O2 Rb5 Rh1 Te1 (#123), in the Rb₅RhSeO₂ lattice by SevenNet-l3i5+D3(BJ) (machine-learned potential) → bulk modulus 27 GPa
BaBiPO6 (P312) by r²SCAN → bulk modulus 104 GPa
Co3Ag7 (C2/m) by MACE-MPA-0 (machine-learned potential) → bulk modulus 99 GPa
Nb1 O4 Sr2 (#139) by HSE → bulk modulus 145 GPa
Na2SnMoN4 (I-4) by r²SCAN → bulk modulus 73 GPa
ordered ZnS₀.₇₅Te₀.₁₂₅Se₀.₁₂₅ (#6) by PET-OMAD-S (machine-learned potential) → bulk modulus 69 GPa
Cr3 Ge2 W3 (#155) by MACE-MPA-0 (machine-learned potential) → bulk modulus 262 GPa
Li2 Na1 S6 Y3 (#12) by r²SCAN → bulk modulus 50 GPa
Au3 Ca2 Ga2 Pd1 (#156) by r²SCAN → bulk modulus 75 GPa
F6 In1 V1 (#225) by PET-OMat-S (machine-learned potential) → bulk modulus 91 GPa
nickel diselenide (NiSe₂) (#164) by rev-vdW-DF2 → bulk modulus 67 GPa
Ni2Cu2Zn (R-3m) by GGA-PBEsol → bulk modulus 173 GPa
Ca2 O3 Pb1 (#164) by SevenNet-0+D3(BJ) (machine-learned potential) → bulk modulus 93 GPa
AgAu2Pb (Cmc21), on the lattice of AgAu2Sn by GGA-PBEsol → bulk modulus 122 GPa
Co3 Mo1 Si5 (#119) by GFN1-xTB (tight binding) → bulk modulus 159 GPa
Au5 Co1 Fe1 Pt1 (#25) by GGA-PBEsol → bulk modulus 188 GPa
Hf2RuPt (Pmmm) by SevenNet-0 (machine-learned potential) (remark: doubtful: it relaxed to a cell whose proportions differ from the given one's by over 8%) → bulk modulus 193 GPa
Ba1 Ca2 F1 O4 Sc1 (#140) by SevenNet-0 (machine-learned potential) → bulk modulus 82 GPa
Ga1 La3 (#123) by GGA-PBEsol → bulk modulus 35 GPa
Al2 As2 Ga3 N3 (#8) by SevenNet-l3i5 (machine-learned potential) → bulk modulus 81 GPa
Ta7 V1 (#166) by SevenNet-l3i5 (machine-learned potential) → bulk modulus 197 GPa
Ge1 Ni3 Ru3 Si5 (#99) by r²SCAN → bulk modulus 200 GPa
Ir1 Ni4 W1 (#216) by MACE-MPA-0 (machine-learned potential) → bulk modulus 321 GPa
Br1 Cd1 Cl2 Rb1 (#123) by BLYP → bulk modulus 26 GPa